[optB86b-vdW] GeCSi₂O₈ [C2] (remark: doubtful: it includes the strain energy of another functional's geometry): energy relative to the composition-weighted average of GeSiO₄ and CSiO₄ in their C2221 forms = 21.93 meV per atom